[RPBE ΔSCF on r2SCAN+rVV10 geometries] CoSi2(111) (bare, Si-Co-Si termination), Sn atom (in Cl2Sn; bonded to 2 Cl, and to Co of the surface) of reacted SnCl4 (split into Cl2Sn (on Co and Si) and 2 × Cl (on Co and Si)), adsorbed at a surface density of 0.91 × 10¹⁴ per cm² (remark: its lab check passed, but had no case like this; its calibration, in a metal, may not carry over; other products may be lower): core-level Sn 3d5/2 binding energy (from the Fermi level, calibrated to one measured line) = 485.81 eV